- hydroxylated α-cristobalite SiO2(101) with 4.9 single silanols per nm², reaction O-Sb(NMe2)2* + H2O + H2O → O-Sb(NMe2)(OH)* + HNMe2 + H2O (co-reactant's ligand exchange; following O-H* + Sb(NMe2)3 → O-Sb(NMe2)2* + HNMe2; the grafted Sb is bonded to one O of the surface), 1.63 nm² simulation cell: transition-state theory on ωB97M-V//r2SCAN+rVV10 with a CCSD(T) cluster correction (remark: r2SCAN+rVV10 missed its lab check on barriers; the products lie above the transition state) log10 of the rate constant of crossing the barrier in s⁻¹ (from the adsorbed state, 100 °C) 5.0, log10 of the rate constant of crossing the barrier in s⁻¹ (from the adsorbed state, 200 °C) 6.3, log10 of the rate constant of crossing the barrier in s⁻¹ (from the adsorbed state, 300 °C) 7.2, log10 of the rate constant of crossing the barrier in s⁻¹ (from the adsorbed state, 400 °C) 7.9